DFT results

clean NiSi(010) surface (indexed in Pnma with b as the shortest axis), surface Si atom (bonded to 4 Ni and Si, and to O of the adsorbate; level with the adsorbate-free surface's top heavy atom) beside intact adsorbed Si(OEt)4, θ = 0.44 nm⁻² by r²SCAN ΔSCF on r²SCAN+rVV10 geometries (remark: its lab check passed, but had no case like this; the thin slab distorts; the surface is metastable, as it has a lower form) -> Si 2p3/2 core-level binding energy (CLBE, Fermi-level reference, aligned to one measured peak) 100.10 eV, Si 2p3/2 BE shift from the substrate signal 0.53 eV, Si 2p3/2 XPS shift due to initial-state effects, measured from the substrate's own peak 0.47 eV, Si 2p3/2 final-state shift vs. the substrate line 0.06 eV
hexagonal ruthenium (Ru) (space group #194), Mn_Ru-N_i pair, supercell size: 96 sites by r²SCAN -> Mn–N distance in the lowest-energy configuration found 1.90 angstrom
MgO (space group Fm-3m), Li on Mg's site next to a vacancy of O, charge -1, atom: Mg with 5 O at 2.11 to 2.12 Å, 2.1 Å from the defect by r²SCAN (remark: leaves out electrons in basins with no nucleus) -> ground-state q_Bader(Mg) 1.62 e, shift in the QTAIM atomic charge of Mg from its value in the defect-free crystal -0.05 e
Si-O bond breaking by H₃PO₄(aq) in SiO₂ modeled as a Si(OH)₃-OSi(OH)₃ cluster, 1 explicit waters beyond the reactants, c(etchant) = 1 mol/L, associative by LC-ωPBE-D3(BJ)/SMD//B3LYP-D4 (remark: this method missed its lab check) -> Gibbs energy change ΔG for forming the prereaction complex from the separated reactants at 25 °C -4.3 kJ/mol, free energy of TS1 (Si–O formation with H transfer) relative to the isolated reactants at 25 °C 61.7 kJ/mol, G_rel of the 1st intermediate (adduct, T = 25 °C, referenced to separated reactants) 31.2 kJ/mol, ΔG(TS2, 2 H transfers) vs. separated reactants at 25 °C 70.5 kJ/mol, Gibbs free energy change from the separated reactants to the second intermediate, an adduct, at 25 °C 53.0 kJ/mol, TS3 free energy vs. free reactants (Si-O bond rupture, 25 °C) 63.5 kJ/mol